Simulation summary

1. MgMn4Se5 (space group I-4): r²SCAN+rVV10 atomic volume 24.9 Å³ per atom
2. TlH2PO4 (space group P21): r²SCAN+rVV10 formation energy per atom -1.69 eV atom⁻¹